Simulation summary

Mo$_3$N$_4$W (space group Cmc2$_1$) by r²SCAN => shear modulus 205 GPa, Young's modulus 514 GPa
BaCuInS$_3$ (space group Cmcm) by r2SCAN+rVV10 => shear modulus 28 GPa, Young's modulus 73 GPa
CuPt$_7$Sn$_8$Te$_8$ (space group P1) by r2SCAN+rVV10 => shear modulus 48 GPa, Young's modulus 124 GPa
Ge$_{23}$Hg$_4$ (space group Pm-3n) by r²SCAN => shear modulus 48 GPa, Young's modulus 115 GPa